First-principles data

Q: What does HSE03 give for a neutral palladium monovacancy in vacancy-ordered double perovskite Cs₂PdI₆ (supercell size: 36 atoms) (remark: doubtful)?
A: The net magnetic moment of the simulation cell (spin only) is 4 μB.